We ran r2SCAN+rVV10 on RaPH (R3m, no. 160) and found that its Ra-projected mean phonon frequency is 61 cm-1, its P-projected mean phonon frequency is 177 cm-1 and its H-projected mean phonon frequency is 1042 cm-1.
When Mg3In2Se6 (R3, no. 146) (at a temperature of 600 K) is calculated with r2SCAN+rVV10, the κ_lat (a axis) is 1.5 W/(m·K), the lattice contribution to the b-axis thermal conductivity is 1.5 W/(m·K) and the κL,c is 1.8 W/(m·K).
We ran r2SCAN+U on CeB2O4Cl (P-1, no. 2) and found that its constant-volume specific heat capacity at 298 K is 0.490 J/g·K.
When Cu2CdGeSe2S2 (C2, no. 5) is calculated with HSE06+SOC, the intrinsic σ/τ at 600 K is 4e-05 ×10¹⁸ per Ω m s and the intrinsic σ/τ at 900 K is 0.0037 ×10¹⁸ per Ω m s.